Computed values

r2SCAN+rVV10 gives Ga2O3 [R3m] a heat of formation of -2.1 eV atom⁻¹. Experiment gives Ga2O3 (C2/m) a formation enthalpy of -1083.5 kJ/mol (298 K).

DFT-r2SCAN predicts that the ytterbium yttrium indium hydride YbYInH2 [I4mm, no. 107] has a heat of formation of -0.7 eV atom⁻¹.

DFT-r2SCAN predicts that Be2Li4GeSi [P-6m2, no. 187] has a heat of formation of -0.2 eV atom⁻¹.

DFT-r2SCAN gives the lithium copper antimonide Li2CuSb [F-43m, no. 216] a heat of formation of -0.5 eV atom⁻¹.

r2SCAN+rVV10 predicts that the sodium lithium chloride NaLiCl2 [I41/amd, no. 141] has a heat of formation of -2.1 eV atom⁻¹.

DFT-r2SCAN predicts that the rubidium sodium hafnium fluoride RbNaHfF6 [Pna21, no. 33] has a heat of formation of -3.7 eV atom⁻¹.

DFT-r2SCAN predicts that intermetallic LiMg2In2 [Cmcm, no. 63] has a heat of formation of -0.2 eV atom⁻¹.

r2SCAN+rVV10 predicts that the sodium gold telluride NaAuTe [Pnma, no. 62] has a heat of formation of -0.6 eV atom⁻¹.

r2SCAN+rVV10 predicts that the lanthanum iridium platinum silicide LaIrPtSi2 [I-4m2, no. 119] has a heat of formation of -1.1 eV atom⁻¹.

r2SCAN+rVV10 predicts that the indium zirconium bromide In2ZrBr6 [I4/m, no. 87] has a heat of formation of -1.2 eV atom⁻¹.

r2SCAN+rVV10 gives Si2B2O7 [P1, no. 1] a heat of formation of -2.8 eV atom⁻¹.

DFT-r2SCAN predicts that Hf2GeO6 [Imm2] has a heat of formation of -3.0 eV atom⁻¹.